First-principles data

Ba2 O5 Ru1 (P4/mmm, no. 123) by r2SCAN → nearest neighbours (Ru–O) 1.89 Å, nearest neighbours (Ba–O) 2.84 Å